{"compound": "gas-phase dissociation Ru(vtms)(CO)3⁻ (rearranged) → Ru(vtms)(CO)2⁻ + CO", "system": "vtms: vinyltrimethylsilane", "method": "ωB97M-V//ωB97X-D3(BJ)", "remark": "not checked against measurements", "E_diss at 0 K [eV]": 1.42}
{"compound": "iPrOH adsorbed on bare GaN(10-10)", "system": "coverage 1.01 per nm², reacted: split into C3H7O (on Ga) and H (on N), 1 O-H bond opened", "method": "rev-vdW-DF2//r2SCAN+rVV10", "remark": "not checked against measurements; other products may be lower", "adsorption energy of the reacted state relative to the gas-phase molecule (negative if exothermic) [eV]": -2.30}
{"compound": "In-site-doped InAs (F-43m) with 2.8×10²⁰ Hg atoms per cm³ (1.56% of that sublattice)", "system": "ordered neutral dopants, r2SCAN+rVV10 lattice parameters of the pristine host, spin-orbit coupling neglected", "method": "r2SCAN meta-GGA", "remark": "not checked against measurements", "doped-to-undoped band velocity ratio at the Fermi surface, corrected for supercell band folding": 0.96, "unfolded-band spectral weight at k_F [%]": 89, "relative Hg weight in the band's Fermi-surface states [%]": 3.0, "projection of the pristine host band onto the atom the dopant replaces, at the Fermi surface [%]": 0.4}
{"compound": "amorphous InGaZnO4 of low density (4.75 g/cm³)", "system": "O atom (bonded to 1 In and 2 Ga; 2.80 Å from the defect) at an O vacancy holding two H (charge 0; as two H on metals; the missing O was bonded to 1 In and 3 Zn; nearest metals Zn at 1.8 Å, In at 1.9 Å, Zn at 2.0 Å, Zn at 3.2 Å and Zn at 3.2 Å)", "method": "LAK on r2SCAN geometries", "remark": "such values missed their lab check; a learned potential made the glass; includes a lasting rearrangement of the glass", "oxygen-17 quadrupolar coupling C_Q [MHz]": 4.50}
{"compound": "M-phase (P21/c) HfO2 (-111) film with 6 layers of metal ions and vacuum on both sides", "system": "with 2 H2O taken up on each face, doped with 1 Ti for Hf per 44 Å² cell, dopants in the middle layers", "method": "r2SCAN+rVV10", "remark": "not checked against measurements", "average ECN of Ti": 5.6, "mean titanium bond length ⟨d⟩ [Å]": 2.002, "average atoms-in-molecules (AIM) charge on titanium [e]": 2.34, "mean per-bond change in bond vector at large distances from the dopants [Å]": 0.01}
{"compound": "m-HfO2", "system": "nitrogen–niobium complex (N(i)–Nb(Hf)), charge -1, spin 1/2, about C1 symmetry, nucleus: Nb with 7 O at 2.00 to 2.33 Å and 1 N at 2.10 Å, part of the defect and with the most spin", "method": "r2SCAN on HSE06 geometries", "remark": "transition-metal guests' couplings missed their lab check; this charge is never the stable one; much of the isotropic part may be the PAW potential's error; the PAW potential put a test molecule's isotropic part far off; the orbital term is left out, and may be large; in a test radical the isotropic part was over 25% off the all-electron value", "isotropic part of the ⁹³Nb hyperfine tensor [MHz]": -277}
{"compound": "alpha-Al2O3", "space_group": "No. 167", "system": "hafnium–hafnium complex (Hf(Al)–Hf(Al)), charge +1, spin 1/2, about D3 symmetry, nucleus: Al with 6 O at 1.83 to 2.00 Å, 3.51 Å from the atom with the most spin, mean of 6 alike", "method": "PBEsol on HSE06 geometries", "remark": "the isotropic part lacks core polarization", "isotropic ²⁷Al HFCC [MHz]": 2.35, "²⁷Al anisotropic hyperfine constant b (A∥ = a + 2b) [MHz]": 0.39}
{"compound": "hydroxylated α-cristobalite SiO2(101) with 4.9 single silanols per nm²", "system": "reaction O-H* + SbBr3 → O-SbBr2* + HBr (first ligand exchange), surface supercell of 1.63 nm²", "method": "r2SCAN+rVV10", "remark": "this method missed its lab check on barriers; a higher saddle may lie on the way", "activation energy from the adsorbed state [eV]": 0.81, "transition-state energy relative to the separated reactants [eV]": 0.11, "reverse barrier height with respect to the products in their adsorbed state [eV]": 0.32, "overall reaction barrier, maximum energy rise from any state to a subsequent state, including product desorption [eV]": 1.06}
{"compound": "dissociation of adsorbed SiH2I2 into adsorbed SiHI2 and H on the Cl-covered, Si-terminated CoSi2(111) surface (9.0 Cl nm⁻²)", "system": "A = 1.12 nm²", "method": "r2SCAN+rVV10//rev-vdW-DF2", "remark": "the same calculation in rev-vdW-DF2 missed its lab check on clean surfaces' barriers; the surface itself rearranges; the layer rearranges into a higher form than its reference, and a lower one may exist; may include a further rebuilding of the surface", "forward activation barrier from the adsorbed reactant [eV]": 2.71, "transition-state energy relative to the separately adsorbed products [eV]": 2.00, "E_TS − E(gas-phase reactant) [eV]": 2.31}
{"compound": "an O vacancy near the interface of amorphous Al2O3 on amorphous SiO2", "system": "5.2 Å into the amorphous Al2O3 from interface 1, total charge 0, reaction: among the atoms of the O vacancy + H2, a step that breaks Al-O, Al-H, Al-H, Al-O, Al-H and Al-O and forms Al-O, Al-O, Al-O and Al-H", "method": "HSE06 + transition-state theory with a kT/h prefactor", "remark": "one path at one site in one model; a more direct path may be much lower; not checked against measurements", "log10 k_f (k_f in s⁻¹, ZPE-corrected) at 125 °C": 6.3, "log10 k_f (k_f in s⁻¹, ZPE-corrected) at 400 °C": 9.2}
{"compound": "P substituting for Ti at the coincidence interface of C54 TiSi2(001) with Ta-terminated WC-type TaN(0001)", "system": "one solute atom per 1.38 nm², matched at 7:19 surface cells, rotated by 4.2°, TaN strained by -1.2% and -1.8%, with a the shortest axis and c the longest", "method": "RPBE", "remark": "not checked against measurements; an idealized interface, with no sites tried inside the TaN", "energy of the solute at its most stable segregation site minus that on a substitutional site in bulk TiSi2 [eV]": -3.16}
{"compound": "the aqueous cleavage of the Ti-N bond of Ti(OOH)(OH)2-NHTi(OH)3 (a cluster model of titanium nitride in peroxide) by water", "system": "3 further explicit waters, in pure water, hydrolysis", "method": "ωB97M-V/C-PCM//B3LYP-D4", "remark": "this method missed its lab check; includes the metal's uptake of water; the metal may hold too few waters; forms with a further bridge, which can be much lower, were left out", "ΔG of the reactant complex vs. separated reactants (25 °C) [kJ mol⁻¹]": -23.0, "Gibbs energy of the transition state relative to the separated reactants (Ti-N breaking and H transfer, 25 °C) [kJ mol⁻¹]": 0.8, "relative free energy of the product complex (PC) at 25 °C, with the sum of the isolated reactants set to zero [kJ mol⁻¹]": -95.9}
{"compound": "clean (100) facet of MgO", "system": "ordered monolayer of the phosphonic acid C8H19O3P (R-PO(OH)2 → RPO3H* + H*, R = octyl, H* on a surface anion), 3.25 molecules/nm², 2 per cell", "method": "rev-vdW-DF2", "number of gauche torsions along the tails, N_g [per cell]": 0, "number of adsorbate–surface bonds averaged over the molecules [per molecule]": 2, "average length of the bonds between the molecule's oxygen and surface magnesium [Å]": 2.05}
{"compound": "the reaction Al(CH3)2Cl* → Al(CH3)Cl* + CH3* on Al/Ni-terminated NiAl(110) precovered with 7.5 CH3 per nm²", "system": "0.94 nm² cell", "method": "rev-vdW-DF2", "remark": "the layer has a lower arrangement that the search missed; the barrier may be far too high, as the path may not begin at the reactant's lowest pose; the saddle has no imaginary mode on a rigid slab; the layer rearranges into a higher form than its reference, and a lower one may exist", "transition-state Al–C bond length for the bond being broken [Å]": 3.09, "Bader charge on the adsorbate in the transition state (net) [e]": -0.15, "zero-point energy contribution to the forward activation barrier [eV]": 0.02}
{"compound": "β-Ga2O3", "space_group": "No. 12", "system": "hydrogen–carbon complex (H(i)–C(O)), on O bonded to 3 Ga at 1.91 Å on average, magnetization 0 μB per cell at charge +3 and 1 μB per cell at charge +2, not the lowest-energy form at charge +3", "method": "HSE06 + one-dimensional multiphonon theory", "remark": "it has rearranged away from the named sites; one charge is never the lowest (negative U); from an extrapolated curve; other routes probably dominate; such values missed their lab check badly, and real capture can be far faster", "electron trapping cross-section at room temperature, direct multiphonon mechanism, trap charge +3 before capture [cm²]": 1.8e-15, "electron trapping cross-section at 150 K, direct multiphonon mechanism, trap charge +3 before capture [cm²]": 1.7e-15, "electron trapping cross-section at 450 K, direct multiphonon mechanism, trap charge +3 before capture [cm²]": 2e-15, "C_n (300 K, direct multiphonon capture, defect charge q = +3 before capture) [cm³/s]": 4e-08, "activation energy of the electron capture cross-section near 300 K, charge state +3 [eV]": 0.01}
{"compound": "a-InZnO (In:Zn = 1:2)", "system": "In atom (bonded to 4 O; to 5 O without the defect; 3.53 Å from the defect) at interstitial H (charge +1; as a hydroxyl; nearest metals Zn at 2.3 Å, In at 2.5 Å, In at 2.6 Å, In at 2.8 Å and In at 2.9 Å)", "method": "r2SCAN meta-GGA", "remark": "such values missed their lab check, which had only other elements; a learned potential made the glass", "C_Q(¹¹⁵In) [MHz]": -155, "EFG asymmetry parameter η": 0.44}
{"compound": "M-phase (P21/c) HfO2 (111) film with 6 layers of metal ions and vacuum on both sides", "system": "2 substitutional Gd (Hf site, central layers) and 1 V_O per 49 Å² supercell, clean slab", "method": "PBEsol on r2SCAN+rVV10 geometries", "remark": "not checked against measurements", "energy to dissolve cubic bixbyite Gd2O3 in the host and precipitate monoclinic HfO2 [eV per Gd]": 0.693, "magnitude of the change in the vacuum-level step ΔE_vac due to doping [eV]": 0.22}
{"compound": "a-SiC:H (42 at.% H, Si40C44H60)", "system": "reaction Si-C + HBr → Si-Br + H-C of one molecule with one Si-C bond, single 1.88 Å Si–C bond, a low-TS choice, attacked Si linked to 3 C and 1 Si, leaving C linked to 2 H and 2 Si at angles of 111°, 111° and 112° to the bond", "method": "r2SCAN+rVV10", "remark": "this method missed its lab check on reaction energies; the glass is a bond-switching model", "reaction energy ΔE referenced to the isolated molecule and the bare glass, negative if favorable [eV]": -0.69}
{"compound": "a-InGaZnO (In:Ga:Zn = 1:1:2)", "system": "Ga atom (bonded to 4 O; 3.24 Å from the defect) at an O vacancy holding two H (charge 0; as two H on metals; the missing O was bonded to 1 Ga and 2 Zn; nearest metals Ga at 1.9 Å, Zn at 1.9 Å, Zn at 2.1 Å, Zn at 3.1 Å and Ga at 3.3 Å)", "method": "HSE06 on r2SCAN geometries", "remark": "such values missed their lab check; a learned potential made the glass", "⁷¹Ga quadrupole coupling constant (C_Q) [MHz]": -7.2}
{"compound": "surface reaction SiFI2_ads → SiFI_ads + I_ads on Ti5Si3(0001), Si/Ti termination", "method": "rev-vdW-DF2", "remark": "this method missed its lab check; the program warned about an electronic state; the barrier may be far too high, as the path may not begin at the reactant's lowest pose", "forward activation barrier from the adsorbed reactant [eV]": 0.63}
{"compound": "AlN", "space_group": "F-43m", "system": "in shear on (111) along [11-2], other stresses relaxed", "method": "RPBE", "remark": "not checked against measurements", "engineering shear strain at peak shear stress [%]": 36.8}
{"compound": "O vacancy with added NH near the interface of HfO2/SiO2 on Si(001) (model 2)", "system": "0.0 Å inside the Si from interface 1, where its top (001) surface meets SiO2", "method": "HSE06 hybrid DFT", "remark": "one site in one model; the passivant doesn't stay bonded at the defect", "net spin moment of the cell at charge -1 [Bohr magnetons]": 1, "Hirshfeld spin population of the most spin-polarized atom, Si, charge state -1 [Bohr magnetons]": 0.46}
{"compound": "Ni2Si", "space_group": "Pnma", "system": "Mn migration by the vacancy mechanism, on Ni's site, paired with a vacancy of Ni, axes b < a < c", "method": "r2SCAN meta-GGA", "remark": "not checked against measurements; activation energies built on it missed their lab check", "E_m along [010] [eV]": 1.49, "in-plane (100) migration barrier, upper bound [eV]": 1.55, "upper bound on the migration barrier for three-dimensional diffusion [eV]": 1.70, "maximum saddle-point energy of the dopant-moving jumps, with the lowest dopant–vacancy pair as zero [eV]": 1.49}
{"compound": "GeSi3", "space_group": "P-4m2", "system": "Mo on Ge's site, an ordered alloy", "method": "HSE06 hybrid DFT", "remark": "this method missed its lab check", "only stable charge state q [e]": 0.00}
{"compound": "wurtzite ZnO", "system": "vacancy–copper complex (V(O)–Cu(Zn)), total magnetic moment 0 μB for q = +1 and 1 μB for q = 0", "method": "HISS", "remark": "one charge is never the lowest (negative U); this method missed its lab check", "(0/+1) level relative to the valence band maximum [eV]": 2.95, "(0/+1) level's depth below the conduction band minimum [eV]": 0.52}
{"compound": "initially bare rutile GeO2(110) surface at HCl coverage of 8.4 nm⁻²", "system": "cell area 1.07 nm²", "method": "r2SCAN+rVV10", "remark": "sensitive to the slab's thickness", "mean QTAIM (Bader) atomic charge of added H bonded to 1 O [e]": 0.64, "average H-O distance for added H with 1 bonded O neighbors [Å]": 1.009}
{"compound": "bimolecular oxidative-addition reaction between RhCl3(g) and Cl2(g) producing RhCl5(g)", "method": "PW6B95-D3(BJ)//ωB97X-D3(BJ)", "remark": "the same calculation in ωB97M-V missed its lab check on activation energies; a ground state's spin is unsure; part of the path wasn't followed, so the barrier may be higher", "ΔH‡(298 K) relative to separated reactants on the triplet surface [kJ mol⁻¹]": 14.7}
{"compound": "bare Al(111) surface", "system": "surface Al atom (bonded to 6 Al, and to O of the adsorbate; 0.4 Å above the adsorbate-free surface's top heavy atom) beside intact adsorbed AlMe2(OiPr), surface coverage 0.91 nm⁻²", "method": "RPBE ΔSCF on r2SCAN+rVV10 geometries", "remark": "its lab check passed, but had no case like this", "Al 2p3/2 core-level binding energy (CLBE, Fermi-level reference, aligned to one measured peak) [eV]": 73.16, "E_B(Al 2p3/2) − E_B(substrate Al 2p3/2) [eV]": 0.52}
{"compound": "slab model of the orthorhombic Pca21 Hf0.5Zr0.5O2 (111) surface (free-standing, 6 cation layers)", "system": "polar axis c, Hf and Zr in alternate planes, with 1 × (OH⁻ added on the positive face and H⁺ added on the negative face), doped with 1 Ti for Hf per 45 Å² cell, dopants in the middle layers", "method": "r2SCAN+rVV10", "remark": "not checked against measurements", "average ECN of Ti": 5.9, "mean titanium bond length ⟨d⟩ [Å]": 2.018, "average atoms-in-molecules (AIM) charge on titanium [e]": 2.35, "mean per-bond change in bond vector at large distances from the dopants [Å]": 0.01}
{"compound": "Ge–H oxidation in Ge(GeH3)(SiH3)2–H (SiGe model cluster) by HO2⁻(aq)", "system": "concerted oxidation with 3 additional explicit waters, etchant concentration 1 mol L⁻¹", "method": "ωB97M-V/SMD//B3LYP-D4", "remark": "this method missed its lab check; the change with temperature is unreliable; probably too high, as this functional overestimates saddles with a long O-O bond; ωB97M-V's barriers for Ge and SiGe are far above those from measured etch rates", "maximum Gibbs energy rise from the reactants or any minimum to a later transition state at 80 °C [kJ mol⁻¹]": 139.5, "log10 of the pseudo-first-order Eyring rate constant per bond in s⁻¹ at 80 °C and 1 mol/L etchant": -7.8}
{"compound": "Sb at the coincidence interface of Mo(110) with Ti-terminated TiN(111)", "system": "one solute atom per 0.98 nm², matched at 14:13 surface cells, rotated by 0.8°, TiN strained by 0.2% and -2.7%", "method": "r2SCAN meta-GGA", "remark": "this method missed its lab check; an idealized interface, with no sites tried inside the TiN", "Rice-Wang change in work of separation per solute atom, solute on the Mo fracture surface (negative if embrittling) [eV]": -1.83, "change in work of separation per unit area (solute on the Mo fracture surface) [J/m2]": -0.30}
{"compound": "zinc-blende InP", "space_group": "No. 216", "system": "rhodium replacing indium, lowest-energy configuration for each charge state", "method": "HSE06 hybrid DFT", "remark": "the spin is unsure", "ΔE_f (q = 0) at a hydrostatic volume change ΔV/V_0 = -1.5% [meV]": -108, "ΔE_f (q = 0) at a hydrostatic volume change ΔV/V_0 = +1.5% [meV]": 104, "change in defect formation energy at -2% biaxial strain in the (001) plane, most favorable orientation, charge state 0 [meV]": -209, "change in defect formation energy at +2% biaxial strain in the (001) plane, most favorable orientation, charge state 0 [meV]": -1, "E_form(ε = -1%) − E_form(ε = 0), uniaxial σ ∥ [110], q = 0, lowest-energy orientation [meV]": -72, "E_form(ε = +1%) − E_form(ε = 0), uniaxial σ ∥ [110], q = 0, lowest-energy orientation [meV]": -1}